Computed values

| formula | case | theory | remark | result |
|---|---|---|---|---|
| amorphous oxide with a metal composition of In:Ga:Zn = 1:2:1 | O atom (bonded to 2 Ga and 1 Zn; to 3 Ga without the defect; 2.60 Å from the defect) at an O vacancy holding one H (charge -1; as H on metal; the missing O was bonded to 3 Ga; nearest metals Ga at 1.4 Å, Zn at 2.0 Å, Ga at 2.3 Å, Zn at 3.0 Å and Ga at 3.2 Å) | r2SCAN | not checked against measurements; a learned potential made the glass; metals trap two of the electrons, and in HSE06 such forms are almost never as stable as charge +1; without the cell's charged background, about 0.2 eV higher per unit of positive charge; with the core hole its sign may differ | initial-state ΔBE(O 1s) vs. the O mean in the defect-free film -0.71 eV; O 1s BE shift (initial state only, same atom, defective minus pristine) -0.41 eV |
| amorphous Ga2O3 | O atom (of a hydroxyl; neighbours Ga at 1.83 Å (which has 4 O), Ga at 1.93 Å (5 O); H at 1.019 Å; 1.02 Å from the defect) at interstitial H (charge -1; as a hydroxyl; nearest metals Ga at 2.2 Å, Ga at 2.7 Å, Ga at 3.0 Å, Ga at 3.2 Å and Ga at 3.3 Å) | HSE06 on r2SCAN geometries | such values missed their lab check; a learned potential made the glass; metals trap two of the electrons, and in HSE06 such forms are almost never as stable as charge +1; includes a lasting rearrangement of the glass | ¹⁷O C_Q 6.70 MHz; EFG asymmetry parameter η 0.35 |